First-principles data

Calculations on Ba<sub>2</sub>SrIn<sub>3</sub>Ge<sub>3</sub>H<sub>3</sub> [R3, #146] with HSE12 yield a calculated bandgap energy of 1.09 eV.
With B1WC, we obtain for GaInPAs [Pmm2] (at 1 GPa) a calculated bandgap energy of 1.19 eV.
Calculations on TiPtGe [P4/nmm, #129] (+0.75% biaxial strain in the (001) plane) with PBEsol+DMFT yield a calculated bandgap energy of 0.00 eV.
With revM11, we obtain for Be<sub>2</sub>Zn<sub>2</sub>STe<sub>3</sub> [R3m, #160] (+3.38% shear strain between [11-20] and [0001]) a calculated bandgap energy of 6.82 eV.
Calculations on TiMo3S2Te6 [P3m1] (at 3 GPa) with M06-SX yield a calculated bandgap energy of 0.00 eV.
With rMS-RPBEl, we obtain for UCoP<sub>2</sub> [P4/nmm, #129] a calculated bandgap energy of 0.00 eV.
With HSE12s, we obtain for BaYCu<sub>2</sub>Pb<sub>2</sub> [P-3m1, #164] a calculated bandgap energy of 0.00 eV.
With SCAN, we obtain for Zn<sub>2</sub>AuGaSe<sub>4</sub> [Amm2, #38] a calculated bandgap energy of 0.00 eV.
Calculations on Sn<sub>4</sub>TeS<sub>7</sub> [P3m1, #156] with HSE06+D3(BJ) yield a calculated bandgap energy of 1.48 eV.
With PBEsol+DMFT, we obtain for ScCuO<sub>3</sub> [R-3c, #167] a calculated bandgap energy of 0.00 eV.
With GGA-PBEsol, we obtain for Bi<sub>4</sub>SiSe<sub>8</sub> [F-43m, #216] a calculated bandgap energy of 0.76 eV.
Calculations on Nb3MoRu2 [P4/mmm] (+2% biaxial strain in the (001) plane, other dimensions held) with HSE yield a calculated bandgap energy of 0.00 eV.
Calculations on MgHg<sub>2</sub>S<sub>3</sub> [Cm, #8] (Imm2 order) with GGA-PBEsol yield a calculated bandgap energy of 0.54 eV.
With GGA-PBEsol, we obtain for SrNiCuSi [R3m] a calculated bandgap energy of 0.00 eV.
Calculations on HgMg<sub>2</sub>Zn<sub>2</sub>STe<sub>4</sub> [P1, #1] (on the lattice of HgZn2Cd2STe4) with LAK yield a calculated bandgap energy of 1.60 eV.
With HSE, we obtain for NaLiCa<sub>2</sub>Br<sub>6</sub> [R3, #146] (on the lattice of NaLiCa2Cl6) a calculated bandgap energy of 6.34 eV.